When D019 trititanium aluminide (-1.5% biaxial strain in the (0001) plane) is calculated with DFT-PBEsol, the strain energy Es is 6.299 meV per atom and the average in-plane normal stress (+ tensile, − compressive) is -4.008 GPa.
We ran DFT-PBE on sulvanite-type Cu3TaSe4 in P-43m (-1% uniaxial strain along [111]) and found that its strain energy Es is 0.414 meV per atom.
We ran DFT-PBEsol on InGaPAs in P3m1 (+2.25% uniaxial strain along [0001], other dimensions held) and found that its strain energy Es is 5.092 meV per atom and its σ (uniaxial, tension positive) is 3.067 GPa.
We ran GFN1-xTB (tight binding) on Bi₆Te₅Se in P3m1 (+2% uniaxial strain along [1-100]) and found that its strain energy Es is 1.266 meV per atom and its σ (uniaxial, tension positive) is 0.684 GPa.
We ran SevenNet-0 (machine-learned potential) on alumina in R3̄ (-4.5% biaxial strain in the (0001) plane) and found that its strain energy Es is 66.68 meV per atom and its average in-plane normal stress (+ tensile, − compressive) is -27.64 GPa.
When CdHg4Te5 in I-4m2 (+1.5% biaxial strain in the (100) plane) is calculated with LAK, the strain energy Es is 3.034 meV per atom and the average in-plane normal stress (+ tensile, − compressive) is 0.871 GPa.
When MgZnO₂ in R3̄m (+2% biaxial strain in the (0001) plane) is calculated with DFT-PBEsol, the strain energy Es is 7.963 meV per atom and the average in-plane normal stress (+ tensile, − compressive) is 6.706 GPa.
When CdHgZnTe₃ in Imm2 (-1.5% biaxial strain in the (001) plane) is calculated with CHGNet 0.3.0 (machine-learned potential), the strain energy Es is 0.473 meV per atom and the average in-plane normal stress (+ tensile, − compressive) is -0.136 GPa.